Simulation summary

- Ag3CuLiZn4 [Imm2], +1.5% biaxial strain in the (010) plane: DFT (r2SCAN) density of states within about 0.2 eV of the Fermi level 0.255 states/eV per atom, energy relative to the unstrained cell 3.297 meV/atom, mean in-plane stress, positive in tension 2.423 GPa
- MnFe2Pt [I-4m2]: DFT-LDA (remark: not the ground state; doubtful) density of states within about 0.2 eV of the Fermi level 1.156 states/eV per atom, mean Fermi velocity 2.640 10⁵ m/s, spin polarisation near the Fermi level -19.37 %, largest spin moment on one atom 2.095 μB, magnetocrystalline anisotropy (positive for an easy axis) -0.458 meV/atom, magnetocrystalline anisotropy per volume (positive for an easy axis) -6.377 MJ/m³
- PrScSb [I4/mmm]: hybrid DFT (HSE06) density of states within about 0.2 eV of the Fermi level 0.438 states/eV per atom, spin polarisation near the Fermi level 55.00 %, largest spin moment on one atom 2.362 μB
- Bi2CaIn4 [C2/m], on the lattice of Li4CaBi2: DFT (r2SCAN) density of states within about 0.2 eV of the Fermi level 0.575 states/eV per atom
- AuCdSc [P-62m], on the lattice of MgScAu: DFT-LDA density of states within about 0.2 eV of the Fermi level 0.785 states/eV per atom
- In3GaSb4 [P4/mmm]: hybrid DFT (HSE06) (remark: doubtful) density of states within about 0.2 eV of the Fermi level 0.551 states/eV per atom
- CuF6Tc [R-3], +0.75% biaxial strain in the (0001) plane: AM05 (remark: doubtful: the average over energy may be far from the value at the Fermi level itself, and can even change the other way) density of states within about 0.2 eV of the Fermi level 1.513 states/eV per atom
- Ti5Tl2Zn [I4/mmm]: DFT (PBEsol) density of states within about 0.2 eV of the Fermi level 1.083 states/eV per atom
- O6RuSr3 [C2/m]: WC density of states within about 0.2 eV of the Fermi level 0.486 states/eV per atom, spin polarisation near the Fermi level 93.90 %, largest spin moment on one atom 1.220 μB
- MnPd2In [Fm-3m], +3% biaxial strain in the (001) plane: DFT (r2SCAN) density of states within about 0.2 eV of the Fermi level 0.445 states/eV per atom, mean Fermi velocity 7.672 10⁵ m/s, spin polarisation near the Fermi level -21.07 %, largest spin moment on one atom 4.321 μB, orbital moment of the most magnetic element 0.006 μB, energy relative to the unstrained cell 6.141 meV/atom; vs observed: unstrained MnPd2In (cubic, Fm-3m): ordered moment = 4.3 μB (for Mn, 4.2 K)
- NiPtSi2 [Pmc21], on the lattice of IrPtSi2: TM density of states within about 0.2 eV of the Fermi level 0.279 states/eV per atom
- NbSSe [P3m1], on the lattice of MoSSe: MGGAC density of states within about 0.2 eV of the Fermi level 0.841 states/eV per atom
- CoPtNiSi3 [Pmm2], +0.5% biaxial strain in the (100) plane: DFT (PBEsol) density of states within about 0.2 eV of the Fermi level 0.546 states/eV per atom, energy relative to the unstrained cell 0.163 meV/atom, mean in-plane stress, positive in tension 0.455 GPa
- Ru7Co [Fm-3m]: TASK density of states within about 0.2 eV of the Fermi level 0.988 states/eV per atom
- famatinite (Cu3S4Sb), +0.8% uniaxial strain along [110]: DFT (PBEsol) density of states within about 0.2 eV of the Fermi level 0.256 states/eV per atom, energy relative to the unstrained cell 0.269 meV/atom, uniaxial stress, positive in tension 0.595 GPa
- IrMoNi3Rh3 [P-4m2]: DFT (r2SCAN) density of states within about 0.2 eV of the Fermi level 1.546 states/eV per atom, shear modulus (Hill average) 108.0 GPa, Young's modulus (Hill average) 286.1 GPa, elastic constant C11 362.0 GPa, elastic constant C12 235.4 GPa, elastic constant C13 216.4 GPa